{"compound": "Ti2MoAl", "space_group": "No. 123", "method": "DFT-PBEsol", "formation energy [eV per atom]": -0.3}